{"compound": "Ge3 Mo1 Pd2", "space_group": "#26", "method": "r2SCAN+SOC", "density of states within about 0.4 eV of the Fermi level [states/eV per atom]": 0.293}
{"compound": "MgRhSb", "space_group": "F-43m", "system": "Ca substituting for Mg, 1 in 8", "method": "TM", "density of states within about 0.4 eV of the Fermi level [states/eV per atom]": 0.596}